Simulation summary

r²SCAN gives monoclinic Pt2PdTe4 [C2/m] a free-carrier plasma frequency of 3.31 eV, a v_F,rms of 5.33 ×10⁵ m/s, a product of resistivity and mean free path of 26.1 ×10⁻¹⁶ Ω m², an ω_p,min of 3.13 eV, a largest principal value of ω_p of 3.60 eV and a product of bulk resistivity and mean free path (ρ_0λ) along the optimal axis of 22.5 ×10⁻¹⁶ Ω m².
r²SCAN gives rhombohedral Ga3Ni8Mn4Ge [R-3m] a free-carrier plasma frequency of 5.72 eV, a v_F,rms of 4.65 ×10⁵ m/s, a product of resistivity and mean free path of 9.23 ×10⁻¹⁶ Ω m², an ω_p,min of 5.35 eV, a largest principal value of ω_p of 5.89 eV and a product of bulk resistivity and mean free path (ρ_0λ) along the optimal axis of 8.73 ×10⁻¹⁶ Ω m².
r²SCAN gives tetragonal SnNi9Ge2 [P4/mmm] a free-carrier plasma frequency of 1.84 eV, a v_F,rms of 1.84 ×10⁵ m/s, a product of resistivity and mean free path of 31.7 ×10⁻¹⁶ Ω m², an ω_p,min of 1.61 eV, a largest principal value of ω_p of 1.95 eV and a product of bulk resistivity and mean free path (ρ_0λ) along the optimal axis of 28.9 ×10⁻¹⁶ Ω m².
r²SCAN predicts that tetragonal Zn2La3 [P4/mmm] has a free-carrier plasma frequency of 3.34 eV, a v_F,rms of 3.64 ×10⁵ m/s, a product of resistivity and mean free path of 18.5 ×10⁻¹⁶ Ω m², an ω_p,min of 1.61 eV, a largest principal value of ω_p of 3.93 eV and a product of bulk resistivity and mean free path (ρ_0λ) along the optimal axis of 13.6 ×10⁻¹⁶ Ω m².
r²SCAN predicts that tetragonal Zn5TiZr2 [I4/mmm] has a free-carrier plasma frequency of 3.11 eV, a v_F,rms of 4.16 ×10⁵ m/s, a product of resistivity and mean free path of 21.9 ×10⁻¹⁶ Ω m², an ω_p,min of 1.77 eV, a largest principal value of ω_p of 3.59 eV and a product of bulk resistivity and mean free path (ρ_0λ) along the optimal axis of 16.5 ×10⁻¹⁶ Ω m².
r²SCAN predicts that BaMgAu5Si2 [P4/mmm] has a free-carrier plasma frequency of 5.02 eV, a v_F,rms of 8.35 ×10⁵ m/s, a product of resistivity and mean free path of 17.0 ×10⁻¹⁶ Ω m², an ω_p,min of 5.00 eV, a largest principal value of ω_p of 5.04 eV and a product of bulk resistivity and mean free path (ρ_0λ) along the optimal axis of 15.6 ×10⁻¹⁶ Ω m².
r²SCAN gives Ta6CrPt [I4/mmm] a free-carrier plasma frequency of 4.40 eV, a v_F,rms of 4.62 ×10⁵ m/s, a product of resistivity and mean free path of 14.0 ×10⁻¹⁶ Ω m², an ω_p,min of 3.57 eV, a largest principal value of ω_p of 4.76 eV and a product of bulk resistivity and mean free path (ρ_0λ) along the optimal axis of 12.2 ×10⁻¹⁶ Ω m².
r²SCAN gives V12RuGe3 [Pmmm] a free-carrier plasma frequency of 2.22 eV, a v_F,rms of 1.69 ×10⁵ m/s, a product of resistivity and mean free path of 18.7 ×10⁻¹⁶ Ω m², an ω_p,min of 2.04 eV, a largest principal value of ω_p of 2.32 eV and a product of bulk resistivity and mean free path (ρ_0λ) along the optimal axis of 16.5 ×10⁻¹⁶ Ω m².
r²SCAN gives V4WMn5 [P4/mmm] a free-carrier plasma frequency of 4.07 eV, a v_F,rms of 3.73 ×10⁵ m/s, a product of resistivity and mean free path of 12.0 ×10⁻¹⁶ Ω m², an ω_p,min of 3.67 eV, a largest principal value of ω_p of 4.25 eV and a product of bulk resistivity and mean free path (ρ_0λ) along the optimal axis of 10.9 ×10⁻¹⁶ Ω m².
r²SCAN predicts that monoclinic CoNiSb2S2 [P21] has a free-carrier plasma frequency of 1.58 eV, a v_F,rms of 2.95 ×10⁵ m/s, a product of resistivity and mean free path of 69.0 ×10⁻¹⁶ Ω m², an ω_p,min of 1.47 eV, a largest principal value of ω_p of 1.65 eV and a product of bulk resistivity and mean free path (ρ_0λ) along the optimal axis of 62.8 ×10⁻¹⁶ Ω m².
r²SCAN predicts that tetragonal Co4TiSc3 [P4/mmm] has a free-carrier plasma frequency of 4.24 eV, a v_F,rms of 5.34 ×10⁵ m/s, a product of resistivity and mean free path of 15.4 ×10⁻¹⁶ Ω m², an ω_p,min of 4.10 eV, a largest principal value of ω_p of 4.31 eV and a product of bulk resistivity and mean free path (ρ_0λ) along the optimal axis of 14.9 ×10⁻¹⁶ Ω m².
r²SCAN gives monoclinic PuCe2N2Te2 [C2/m] a free-carrier plasma frequency of 0.57 eV, a v_F,rms of 0.93 ×10⁵ m/s, a product of resistivity and mean free path of 161 ×10⁻¹⁶ Ω m², an ω_p,min of 0.52 eV, a largest principal value of ω_p of 0.61 eV and a product of bulk resistivity and mean free path (ρ_0λ) along the optimal axis of 135 ×10⁻¹⁶ Ω m².